Computed values

* CaSc2S4 (Cmcm): HSE06 hybrid DFT computed lowest direct bandgap 2.25 eV, computed band gap in the presence of spin-orbit coupling 1.75 eV
* TiNbMoIr (F-43m): r2SCAN meta-GGA average Bader volume per Ti atom 9.4 Å^3, average Bader volume per Nb atom 13.2 Å^3, average Bader volume per Mo atom 17.5 Å^3, average Bader volume per Ir atom 22.7 Å^3
* Nb2PdGa (P4/mmm): r2SCAN meta-GGA 450 nm reflectance 54 %, 550 nm reflectance 56 %, 633 nm reflectance 64 %, 650 nm reflectance 65 %
* CrIr (Cmmm), 193Ir Mössbauer spectrum: r2SCAN meta-GGA δ_IS (Ir, rel. to Ir metal) 0.97 mm/s
* Sc3Ru3BP2 (P-62m): r2SCAN meta-GGA 3p-projected electron count per P site in the occupied bands 3.8, barycentre of the filled part of the P 3p band referenced to the Fermi energy -4.06 eV
* WMo2 (P-1): r2SCAN meta-GGA shortest Mo–Mo distance 2.73 Å, minimum W–Mo interatomic distance 2.73 Å
* SrAg4Ge2 (Cmmm): r2SCAN meta-GGA shear elastic modulus 29.7 GPa, Young's modulus E 78.6 GPa, Poisson's ratio 0.32, theoretical density 7.74 g/cc, bulk modulus 72.7 GPa, A_U 0.76
* YScO2S (P21/m): r2SCAN shifted to the HSE06 gap refractive index in the long-wavelength limit 2.15, ε_inf 4.63, real refractive index (589 nm) 2.22, long-wavelength Δn 0.116, double refraction for 589 nm light 0.135, Abbe no. 23
* TiTa3N4 (Pm-3m): r2SCAN meta-GGA (remark: metallic, and in good metals electrons carry most of the heat) bulk modulus divided by modulus of rigidity 2.36, longitudinal sound velocity v_L 6.42 km s⁻¹, sound velocity v_T (shear mode) 3.34 km s⁻¹, average speed of sound 3.74 km s⁻¹, Debye characteristic temperature 510 K, amorphous limit of the lattice thermal conductivity 1.5 W/m-K
* TlSmMo2O8 (Pbcn): r2SCAN meta-GGA electron effective mass m* 2.20 m₀
* Ti3TaN2 (Cmcm): r2SCAN meta-GGA mean atoms-in-molecules (AIM) charge on Ti 1.23 e, mean atoms-in-molecules (AIM) charge on Ta 0.24 e, mean atoms-in-molecules (AIM) charge on N -1.97 e
* LaMnO4 (P21/c): r2SCAN+U elastic stiffness constant C44 37.2 GPa, elastic stiffness constant C55 29.6 GPa, elastic stiffness constant C66 33.6 GPa, elastic stiffness constant C15 1.4 GPa, elastic stiffness constant C25 -10.8 GPa, elastic stiffness constant C35 -5.0 GPa